Calculated properties

Within DFT-PBE, Ta3W2Cr3N4 (#99) (pressurized to 4 GPa) is found to have a dilatation ΔV/V of -1.258 %.

Within DFT-PBE, ScAlN2 (#8) (+3% [001] uniaxial strain) is found to have a strain energy Es of 2.571 meV atom⁻¹ and a uniaxial stress σ (positive in tension) of 2.542 GPa.

Within revPBE+D3(BJ), Ga2SeS (#187) (+1% [1-100] uniaxial strain) is found to have a direction-averaged hole mass mh (harmonic mean) of 0.310 m0.

TaW4 (#69) was studied in DFT-PBEsol, where its density of states within about 0.2 eV of the Fermi energy equals 0.403 states/eV per atom.